{"compound": "Pb3Ti2SnO9", "space_group": "P4mm, No. 99", "system": "neutral Ti monovacancy (V_Ti) (site 2 of 2), 30-atom cell", "method": "r2SCAN meta-GGA", "remark": "doubtful: the moment doesn't fit the electron count, so bands are partly filled on this k-mesh", "calculated widest DOS gap near the Fermi level E_F [eV]": 1.936, "calculated occupied-unoccupied gap [eV]": 0.000}